Simulation summary

PbCu3O2Se2 (Fmm2); DFT-r2SCAN; formation energy -0.45 eV per atom
TiWS3Se (P3m1); optB86b-vdW (remark: doubtful: it includes the strain energy of another functional's geometry); formation energy -1.05 eV per atom
Li4FeN2 (Immm); DFT-r2SCAN; formation energy -0.36 eV per atom
La2GeBr2 (P-3m1); DFT (LDA); formation energy -1.68 eV per atom
MgAg2SiOSe3 (Cm); DFT-HSE06; formation energy -0.89 eV per atom
ZnBiAsO5 (P-1); DFT-r2SCAN; formation energy -1.52 eV per atom
HfNb2Ta6C6 (Immm); PET-MAD-S 1.6 (machine-learned potential); formation energy -0.74 eV per atom
Ta3C2 (Cmcm); SevenNet-l3i5 (machine-learned potential); formation energy -0.46 eV per atom